Computed values

We ran DFT (r2SCAN) on tetragonal ordered MgSe0.5S0.5 (I-42d, tetragonal) and found that its V/N is 24.4 Å³ per atom.
When Re3ON (P-3m1) is calculated with DFT (r2SCAN), the calculated density is 16.50 g/cm^3, the formation energy with respect to competing phases is 55 meV atom⁻¹, the cohesive energy (E_coh) is 6.56 eV/atom and the D(EF) is 0.31 per eV per atom.
When the (100) facet of cubic AsPSrTh (F-43m, cubic) is calculated with r²SCAN+rVV10, the surface formation energy is 0.78 J m⁻².
When the (211) facet of ordered chalcopyrite zinc tin phosphide is calculated with DFT (r2SCAN), the surface formation energy is 0.85 J m⁻².
When Ag3Sn2Si3P6 (I-43m) is calculated with DFT (r2SCAN), the ε∞ (r2SCAN) is 21.49.
When the (010) facet of monoclinic CoO24Sc3W4Y4 (Cc, monoclinic) (spin-unpolarized) is calculated with r²SCAN+rVV10, the surface formation energy is 1.78 J m⁻².
We ran Boltzmann equation in r²SCAN on KAg5Si3O9 (P212121) (temperature: 300) and found that its mean phonon Γ/ω (r2SCAN, 300 K) is 11.2 %.
We ran r²SCAN's bands fitted to HSE06's (with spin-orbit coupling) on monoclinic As8Ba2Ce3RaSrTh (C2/m, monoclinic) (temperature: 600, bands: hse06, carriers: holes, doping: 19) and found that its SOC-included HSE06 gap of the input bands is 0.82 eV.
When orthorhombic NO32W12 (Amm2, orthorhombic) (wavelength: 555, thickness: 200) is calculated with r²SCAN, for the best-conducting or the mean polarisation, the energy ħω_pl of the lowest plasma resonance (highest-conductivity or mean polarisation) is 1.77 eV.
When hexagonal Cu15ScY2 (P6/mmm, hexagonal) (spin-orbit: if heavy) is calculated with DFT (r2SCAN), the electrical resistivity of a square nanowire 8 nm wide at room temperature (r2SCAN, with any SOC correction) is 11.9 uOhm cm.
We ran DFT-PBEsol on cubic AsIr2Li (Fm-3m, cubic) and found that its heat of formation is -0.22 eV/atom.
When cubic BaNaNb2O6 (Fm-3m, cubic) is calculated with DFT (r2SCAN), the heat of formation is -2.95 eV/atom.
When tetragonal Ag2CuIn3Mg8 (P4/mmm, tetragonal) is calculated with DFT (r2SCAN), the V/N is 20.4 Å³ per atom.
When tetragonal BeBr2Se2Zn2 (P-42_1m, tetragonal) is calculated with DFT (r2SCAN), the electron effective mass is 0.45 m₀.
When hexagonal B2C2W3 (P6_3/mmc, hexagonal) is calculated with DFT (r2SCAN), the incompressibility is 371 GPa.
We ran r²SCAN+rVV10 on hexagonal Ba3Ge2La2Se4 (P6_3/mmc, hexagonal) and found that its second-largest principal plasma energy ħω_p as a fraction of the largest is 1, its fraction of incident solar radiation absorbed by a flat surface is 66 %, its visible light transmittance of a film 200 nm thick is 0.00 %, its plasmonic FOM (−Re ε/Im ε) at 555 nm is 0.00, its power reflection coefficient at 555 nm is 25 % and its absolute reflectance anisotropy between polarizations at 555 nm is 3 points.
When orthorhombic Li3N2 (Immm, orthorhombic) is calculated with DFT (r2SCAN), the heat of formation is -0.32 eV/atom.
When tetragonal Cu3Ga5Y2 (P4mm, tetragonal) is calculated with DFT-PBEsol, the calculated density is 7.05 g/cm^3, the formation energy with respect to competing phases is 38 meV atom⁻¹ and the D(EF) is 0.35 per eV per atom.
When BeGa2S4 (I-4) is calculated with r²SCAN+rVV10, the heat of formation is -0.95 eV/atom.
When triclinic Cu2Nb2O12Ti3 (P-1, triclinic) (spin-unpolarized) is calculated with hybrid DFT (HSE06), the calculated energy band gap is 1.62 eV.
When K2Cu3Se3 (P63/mcm) is calculated with r²SCAN+rVV10, the incompressibility is 37 GPa.
When Sr2PdO3 (Immm) is calculated with r²SCAN with independent particles and HSE06's gap, where absorption reaches 1 per μm (remark: by direct transitions alone, 1.44 eV above the indirect gap), the photon energy at which the absorption coefficient reaches 1 μm⁻¹ is 3.48 eV.
When FeVO4 (F-43m) (temperature: 300) is calculated with PET-OMat, anharmonic (SCPH), on a structure that the potential relaxed and DFT didn't, the lowest static phonon frequency in the supercell at room temperature (SCPH, machine-learned potential) is 20 cm^-1, the SCPH static frequency of the lowest cell-doubling phonon at room temperature with an MLIP is 20 cm^-1, the anharmonicity measure σ including zero-point motion at room temperature from SCPH with a machine-learned potential is 0.27, the MLIP-based SCPH lattice vibrational free energy at room temperature is 33.6 meV atom⁻¹, the temperature above which the structure is dynamically stable by SCPH with a machine-learning interatomic potential is 0.0 K and the degree of anharmonicity σ at room temperature from SCPH with a machine-learning interatomic potential, neglecting zero-point vibrations is 0.30.
We ran DFT (r2SCAN) on hexagonal B8HgTi5 (P-6m2, hexagonal) and found that its shear modulus is 148 GPa and its Young's modulus (Y) is 360 GPa.